- surface-hydroxylated m-ZrO2(-111) (4.5 OH_br/nm²), N atom (bonded to 2 C) of intact adsorbed 1,2,4-triazole, areal coverage of 0.75 per square nanometer: HSE06 ΔSCF on r2SCAN+rVV10 geometries (remark: not checked against measurements) core-level N 1s binding-energy shift (relative to N bonded to 2 C in gaseous triazole) -0.79 eV